Computed values

HSE06 predicts that the (11-20) surface of Mg<sub>2</sub>CdZnO<sub>4</sub> (P3m1) (8.3 Å film) has an ionization potential of 6.35 eV.
GAM gives the (010) surface of zinc tungsten oxide (ZnWO<sub>4</sub>) (P2<sub>1</sub>/c) (4.7 Å film) an electron affinity of 3.95 eV.
HSEsol gives Ge substituting for Si (4-fold site) in Sr2MgPd4Si3 (P-4m2) (1 in 12) a N(E) within ~0.4 eV of E<sub>F</sub> of 0.397 states/eV per atom.
r2SCAN predicts that the (11-20) surface of IrCo<sub>2</sub>NiGa<sub>4</sub> (R-3m) (6.2 Å film) has a N(E) within ~0.2 eV of E<sub>F</sub> of 0.451 states/eV per atom, a spin polarization near the Fermi level of -17.36 % and a maximum local spin moment of 1.371 Bohr magnetons.